[PBEsol] RaCoN3 [C2/m]: minimum optical phonon frequency ω_min at the Γ point (imaginary modes negative) = 59.25 1/cm
[PBEsol] Mg3IrAu2 [P4/mmm]: minimum optical phonon frequency ω_min at the Γ point (imaginary modes negative) = 61.37 1/cm
[PBEsol] Hf3Zr6N [Cmc21]: minimum optical phonon frequency ω_min at the Γ point (imaginary modes negative) = 60.52 1/cm
[PBEsol] TiTaO4 [P2/c]: minimum optical phonon frequency ω_min at the Γ point (imaginary modes negative) = 60.74 1/cm
[PBEsol] Zr4AlAs [P4/mcc]: minimum optical phonon frequency ω_min at the Γ point (imaginary modes negative) = 113.6 1/cm
[PBEsol] Co3Pd [P63/mmc]: minimum optical phonon frequency ω_min at the Γ point (imaginary modes negative) = 103.7 1/cm
[PBEsol] Fe3Pd5 [P4/mmm]: minimum optical phonon frequency ω_min at the Γ point (imaginary modes negative) = 66.70 1/cm
[PBEsol] BaIr2 [P4332]: minimum optical phonon frequency ω_min at the Γ point (imaginary modes negative) = 54.55 1/cm
[PBEsol] La6IrSn2 [P-62m]: minimum optical phonon frequency ω_min at the Γ point (imaginary modes negative) = 31.24 1/cm
[PBEsol] Ti3VCN3 [R3m]: minimum optical phonon frequency ω_min at the Γ point (imaginary modes negative) = 163.0 1/cm
[PBEsol] MgPd3Cu2 [P-3m1]: minimum optical phonon frequency ω_min at the Γ point (imaginary modes negative) = 97.76 1/cm
[SevenNet-l3i5 (machine-learned potential)] La2Rh2Pd [P4/mbm]: minimum optical phonon frequency ω_min at the Γ point (imaginary modes negative) = 23.78 1/cm
[PET-OMat-S (machine-learned potential)] BaRhZn2 [R3m]: minimum optical phonon frequency ω_min at the Γ point (imaginary modes negative) = 42.69 1/cm
[MACE-MPA-0 (machine-learned potential)] Na2LiCoH6 [P-3m1]: minimum optical phonon frequency ω_min at the Γ point (imaginary modes negative) = 136.4 1/cm
[MACE-MPA-0 (machine-learned potential)] InB3N4 [P3m1] (remark: doubtful: it relaxed to a cell whose proportions differ from the given one's by over 8%): minimum optical phonon frequency ω_min at the Γ point (imaginary modes negative) = 106.5 1/cm
[PBEsol] Hf2MoPtSi2 [Pmc21]: minimum optical phonon frequency ω_min at the Γ point (imaginary modes negative) = 88.82 1/cm